{"compound": "diamond cubic Si", "system": "Au(Si)–Se(Si) center, charge +2, spin 1/2, about Cs symmetry, nucleus: Si with 4 Si at 2.34 to 2.37 Å, 6.08 Å from the atom with the most spin, mean of 2 alike", "method": "DD-PBE0 on HSE06 geometries", "remark": "the isotropic part lacks core polarization", "isotropic ²⁹Si hyperfine coupling a [MHz]": -12.6, "axial ²⁹Si hyperfine coupling b (A∥ = a + 2b) [MHz]": -4.51}